2H-AlN, Li–Ti complex (Li(Al)–Ti(Al)), charge +1, spin 1, about C1 symmetry, nucleus: Al with 4 N at 1.87 to 1.89 Å, 4.61 Å from the atom with the most spin by r²SCAN on HSE06 geometries (remark: the ground state is unsure; the isotropic part lacks core polarization) -> isotropic ²⁷Al hyperfine coupling a -13.0 MHz, axial ²⁷Al hyperfine coupling b (A∥ = a + 2b) 0.52 MHz
reaction Mo(CH2CHCH2)Cp(CO)2* → Mo(cyclo[CCHCHCHCH])(CH2CHCH2)(CO)2* + H* on Mo(110) precovered with 11.4 O per nm², in-plane cell area 1.75 nm² by rev-vdW-DF2 (remark: this method missed its lab check on clean surfaces' barriers; the layer has a lower arrangement that the search missed; the layer rearranges into a higher form than its reference, and a lower one may exist) -> energy of the transition state relative to the gas-phase reactant 0.30 eV
4H-SiC, substitutional Re on the C site, 4H, C(k) site, q = +1, 2 unpaired electrons, off-center Re by PBEsol (remark: from a small supercell, whose images affect the defect strongly) -> distance from Re to Si (the 4th nearest Si among the neighbors of Re and of its starting site) 2.62 Å, stretching force constant between Re and Si (the 4th nearest Si among the neighbors of Re and of its starting site) 2.0 eV/Å²
hydroxyl-covered monoclinic HfO2(-111) with OH densities of 2.3 nm⁻² (terminal) and 2.3 nm⁻² (bridging), Sn atom (in C4H12N2Sn; bonded to 2 N, and to 2 O of the surface) of the adsorbed product of the step O-H* + O-Sn(NMe2)3* → (O)2Sn(NMe2)2* + HNMe2 (earlier: Sn(NMe2)4 binds at O-H and loses NMe2 as HNMe2), surface coverage 0.76 nm⁻² by r²SCAN ΔSCF on r²SCAN+rVV10 geometries (remark: its lab check passed, but had no case like this; its calibration, in a metal, may not carry over; the product may have lower forms) -> core-level Sn 3d5/2 binding energy (from the vacuum level of the adsorbate-free surface, calibrated to one measured line) 491.85 eV
substitution of Si by Ti at the coincidence interface formed by the Si-terminated (111) surface of CoSi2 and the (0001) surface of Ru, interfacial solute density of one atom per 0.86 nm², 7:13 surface cells in coincidence at 5.2°, ruthenium layer strained by 2% and 2% by PBEsol (remark: not checked against measurements; an idealized interface, with no sites tried inside the Ru) -> segregation energy from a substitutional site in bulk CoSi2 (negative if bound) (most stable site) -0.50 eV
amorphous InGaZnO4 bearing 6.9 OH groups per square nanometer, surface O atom (bonded to Ga and In, and to Zr of the adsorbate; 0.4 Å below the adsorbate-free surface's top heavy atom) beside the adsorbed product of the step O-Zr(C5H5)(NMe2)2* + H2O → O-Zr(C5H5)(NMe2)(OH)* + HNMe2 (earlier: ZrCp(NMe2)3 binds at O-H and loses NMe2 as HNMe2), surface coverage 0.86 nm⁻² by PBEsol ΔSCF on r²SCAN+rVV10 geometries (remark: its lab check passed, but had no case like this; one small patch, and a learned potential made the glass; the surface is metastable, as it has a lower form; the product may have lower forms) -> core-level O 1s binding energy (from the vacuum level of the adsorbate-free surface, calibrated to one measured line) 534.89 eV, core-level O 1s binding-energy shift (relative to the substrate's own line) 0.24 eV
rutile GeO2 in P4_2/mnm, substitutional Os on the Ge site, charge +1, spin 3/2, about D2h symmetry, nucleus: Os with 6 O at 1.93 to 1.94 Å, part of the defect and with the most spin by DD-PBE0 on HSE06 geometries (remark: transition-metal guests' couplings missed their lab check; the ground state is unsure; much of the isotropic part may be the PAW potential's error; the PAW potential made test molecules' isotropic parts too large; the orbital term is left out, and may be large; the isotropic part lacks core polarization) -> isotropic ¹⁸⁹Os hyperfine coupling a -322 MHz
hydroxylated rutile SnO2(110), with 4.7 terminal OH and 4.7 bridging OH per nm², etch step *Sn + *OH + HBr(g) → *Sn-Br + H2O(g) (HBr turning OH into H2O), 1.29 nm² cell by HSE06-D3(BJ)//r²SCAN+rVV10 (remark: not checked against measurements; a higher saddle may lie on the way; a lower path may exist; may be too low, as electrons may enter the slab's coarsely sampled conduction band; sensitive to the slab's thickness; the saddle covers only a later part of the step) -> activation barrier (from the start of the path) 0.59 eV
R3m-phase InGaZnO4 doped on the In site at V/(V + In) = 11.1 at.% (1.4×10²¹ V atoms/cm³), non-SOC calculation, crystal with distinct Ga and Zn layers, ordered array of charge-neutral dopants, local symmetry Cs, undoped lattice constants from r2SCAN by HSE06 on r²SCAN geometries (remark: not checked against measurements; another form is close in energy, and other methods may prefer it; the relaxation didn't fully converge) -> share of the conduction band edge on V 0.9 %, spin splitting of the conduction band edge (minority minus majority) 0.006 eV
wurtzite GaN in P63mc, Sc on Ga's site next to interstitial N, charge +1, spin 1, about Cs symmetry, nucleus: Ga with 4 N at 1.90 to 1.98 Å, 2.71 Å from the atom with the most spin, mean of 2 alike by HSE06 (remark: the isotropic part lacks core polarization) -> isotropic ⁶⁹Ga hyperfine coupling a 55.4 MHz, axial ⁶⁹Ga hyperfine coupling b (A∥ = a + 2b) 11.6 MHz
Si52N56H16 model of Si-rich a-SiN:H with 13% hydrogen content, reaction Si-H + HBr → Si-Br + H2 of one molecule with one Si-H bond, at one 1.48 Å bond picked as typical, with the attacked Si bonded to 1 H and 3 N, and the leaving H to 1 Si, in the product by r²SCAN+rVV10 (remark: the glass is a bond-switching model; the molecule splits at another bond first) -> distance from the attacked Si to the molecule's Br 2.23 Å
amorphous In-Ga-Zn oxide (In:Ga:Zn = 10:1:1), O atom (bonded to 4 In; 3.20 Å from the defect) at an O vacancy holding two H (charge 0; as two H on metals; the missing O was bonded to 2 In and 1 Ga; nearest metals In at 1.8 Å, In at 2.1 Å, Ga at 2.9 Å, In at 3.2 Å and In at 3.5 Å) by r²SCAN (remark: such values missed their lab check; a learned potential made the glass) -> quadrupole coupling C_Q of ¹⁷O -0.97 MHz, field-gradient asymmetry η 0.64
oxygen-modified germanium (100) (starting surface: clean, p(2×2) asymmetric dimers, amount added: 1.6 atoms/nm²), recoil ejection of O from the surface, O bonded to 2 Ge atoms of the slab and 0.10 Å lower than the highest atom, initial velocity along the outward normal, 1.28 nm² supercell, T = 0 K by r²SCAN (remark: Bader's method divides the host's own bonds unreliably) -> mean Bader charge of the Ge bonded to it (before the kick) 0.93 e
reaction Ti(N(CH3)2)4(g) + 6 Al(CH3)2Cl(g) + 5/2 H2(g) → Al3Ti(s) + 3 Al(CH3)Cl2(g) + 4 CH3NCH2(g) + 9 CH4(g) by ωB97M(2) with measured sublimation enthalpies and rev-vdW-DF2's formation energy of the solid (remark: the same calculation in ωB97M-V missed its lab check) -> reaction enthalpy at 298 K -0.46 eV
a free-standing (111) film of 6 cation layers cut from polar orthorhombic (Pca21) Hf0.5Zr0.5O2, polar axis c, Hf and Zr in alternate planes, with 1 × (OH⁻ added on the positive face and H⁺ added on the negative face), doped with 1 Ge for Hf per 45 Å² cell, dopants in the middle layers by r²SCAN+rVV10 (remark: not checked against measurements; sensitive to the arrangement of H; the k-mesh can miss a band edge) -> ionisation energy (polarization's positive face) 6.59 eV, ionisation energy (polarization's negative face) 5.68 eV, electron affinity (polarization's positive face) 2.81 eV, electron affinity (polarization's negative face) 1.90 eV, calculated band gap (counting any surface states) 3.78 eV
amorphous SiO2 with 2.1 OSiMe3/nm² and 2.1 OH/nm², band of the symmetric Si-O stretch of OH bonded to Si (mixed with the bend of OH bonded to Si; one mode per cell), in-plane cell area of 1.5 nm² by PBEsol (remark: not checked against measurements; one small patch, and a learned potential made the glass; rough, from few k-points) -> infrared intensity (per cell, summed over both in-plane directions) 44 km/mol